First-principles data

bare Ta(110), ordered monolayer of the thiol C10H5F17S (R-SH → RS* + ½ H2, R = 1H,1H,2H,2H-perfluorodecyl), 2.61 molecules per nm², 1 per cell / rev-vdW-DF2 / number of gauche defects in the tails: 0 per cell / average number of bonds to the surface: 4 per molecule / bond length ⟨r(S_mol–Ta_surf)⟩: 2.59 angstrom
gaseous 1,3-butadiene, C atom (bonded to 2 H and C; one of 2 alike), single molecule in vacuum / HSE06 ΔSCF on r2SCAN+rVV10 geometries / C 1s XPS binding energy on the vacuum scale with single-line experimental calibration: 290.13 eV / ΔE_B(C 1s) relative to C bound to 4 H in CH4(g): -0.71 eV
the gas-phase dissociation Rh(CO)4 → Rh(CO)3 + CO / B2GP-PLYP-D3(BJ)//ωB97X-D3(BJ) (remark: not checked against measurements) / bond dissociation energy at 0 K: 1.05 eV
gas-phase ion-pair formation e⁻ + InMe(OMe) → In(OMe)⁺ + CH3⁻ + e⁻ / CCSD(T)//ωB97X-D3(BJ) (remark: not checked against measurements) / 0 K thermochemical threshold energy: 8.93 eV